DFT results

Formula, Symmetry, Case, Functional, Result, experiment
Al₂MgSiAs₄, "Cmcm, #63", -, r2SCAN meta-GGA, E_f -0.45 eV atom⁻¹, -
In₇B₆Se₆, "R3̄, #148", -, r2SCAN meta-GGA, ρ_calc 4.40 g/cm³; energy above the lowest-energy combination of other phases 96 meV/atom; crystal binding energy relative to isolated atoms 3.97 eV atom⁻¹, -
AlMnCdF₇, "P2₁/m, #11", -, r²SCAN+U, max. atomic moment 4.20 Bohr magnetons; magnetization 0.00 T; E(lowest non-FM order) − E(FM) -2 meV per magnetic atom, -
TaCuO₃, "R3̄c, #167", "element: O, hole: whole", r2SCAN meta-GGA, offset of the first spectral maximum above the first inflection 0.5 eV, -
Au₃BiO₆, "C2/m, #12", temperature: 300, "Boltzmann equation in PET-MAD, on a structure that the potential relaxed and DFT didn't", "average phonon thermal conductivity at 300 K from Boltzmann transport with an ML potential 4.92 W m-1 K-1; largest principal value of the lattice thermal conductivity tensor at 300 K (machine learning interatomic potential, phonon BTE) 6.68 W m-1 K-1; smallest eigenvalue of κ_lat (ML potential, phonon BTE, T = 300 K) 1.57 W m-1 K-1; ratio of κL along the most conductive direction to that along the least conductive at 300 K (Boltzmann transport, ML interatomic potential) 4.26; orientation-averaged phonon thermal conductivity at 300 K excluding phonon-isotope scattering (BTE with MLIP force constants) 4.93 W m-1 K-1; average fractional linewidth Γ/ω at T = 300 K from the phonon BTE with an ML potential 3.20 %", -
CaF₂, "Pnma, #62", (0 1 1) slab, r2SCAN meta-GGA, ionization energy 8.36 eV, "CaF2 (Fm-3m): ionisation energy 11.96 eV (printed as work function, counted from valence band top)"
ZnHg₆Na, "I4̄2m, #121", -, r²SCAN+rVV10, net magnetization 0.00 μ_B/atom, -
HgCu₂SiTe₄, "I4̄, #82", -, "derived from AMSET without the carriers' screening of phonons (r²SCAN's bands fitted to HSE06's, with spin-orbit coupling), and from the phonons' Boltzmann equation (r²SCAN)", "dimensionless figure of merit at 600 K, optimized over hole concentration, with the phonon thermal conductivity scaled from 300 K 0.83", -